crystal	space group	method	remark	mean electron effective mass [m_e]
Nb2LuLaS8	I-4, No. 82	TM	doubtful	1.43